Computed values

According to HSE06+D3(BJ), Al at the Sn position (next to 3 S and 3 Se) in Sn3PtS4Se4 (Pm, no. 6) (1 of 6 replaced) has a calculated widest DOS gap near the Fermi level E_F of 0.990 eV and a calculated energy gap between occupied and unoccupied states of 0.000 eV.